Calculated properties

Rh2Sn3Pb (space group Fmm2, #42), at 12 GPa; r²SCAN; lowest q = 0 optical phonon frequency ν_opt (minus sign if imaginary): 92.34 1/cm
SnSi3Ge6 (space group Cm, #8), +2.25% shear strain between [010] and [100]; HSE06; lowest q = 0 optical phonon frequency ν_opt (minus sign if imaginary): 71.61 1/cm
Ge3Si11 (space group R3m, #160), +2.4% uniaxial strain along [1-100]; r²SCAN; lowest q = 0 optical phonon frequency ν_opt (minus sign if imaginary): 55.56 1/cm
AgCu2SbTe4 (space group I-42m, #121); r²SCAN; lowest q = 0 optical phonon frequency ν_opt (minus sign if imaginary): 38.30 1/cm
In2Bi2Se5 (space group P-3m1, #164); rVV10; lowest q = 0 optical phonon frequency ν_opt (minus sign if imaginary): -33.13 1/cm
W2MoNi (space group P4/mmm, #123); HSE06; lowest q = 0 optical phonon frequency ν_opt (minus sign if imaginary): 148.7 1/cm
TlBiF4 (space group P4/mmm, #123); r²SCAN; lowest q = 0 optical phonon frequency ν_opt (minus sign if imaginary): 43.76 1/cm
Ca4Pt (space group Pm-3m, #221), on the lattice of Ca4Ni; PET-OMat-S (machine-learned potential); lowest q = 0 optical phonon frequency ν_opt (minus sign if imaginary): 57.94 1/cm
Al2O3 (space group P63/mmc, #194); PBEsol; lowest q = 0 optical phonon frequency ν_opt (minus sign if imaginary): 154.0 1/cm
Fr2AsOCl4F (space group I4mm), -2.4% uniaxial strain along [001]; PET-MAD-S 1.6 (machine-learned potential); lowest q = 0 optical phonon frequency ν_opt (minus sign if imaginary): -40.21 1/cm
BN (space group Fmm2, #42); r2SCAN+rVV10; lowest q = 0 optical phonon frequency ν_opt (minus sign if imaginary): 767.2 1/cm
TeBr3 (space group Cm, #8), at 1 GPa; optB88-vdW; lowest q = 0 optical phonon frequency ν_opt (minus sign if imaginary): 37.04 1/cm
GeF4 (space group I-43m), at 2 GPa; rVV10; lowest q = 0 optical phonon frequency ν_opt (minus sign if imaginary): 157.5 1/cm
Cu3In3SiSe8 (space group P-4, #81); r²SCAN; lowest q = 0 optical phonon frequency ν_opt (minus sign if imaginary): 51.26 1/cm
Zn4S2SeTe (space group P3m1, #156); BEEF-vdW; lowest q = 0 optical phonon frequency ν_opt (minus sign if imaginary): 31.78 1/cm
AuPt2Zn (space group P4/mmm, #123); HSE06; lowest q = 0 optical phonon frequency ν_opt (minus sign if imaginary): 87.88 1/cm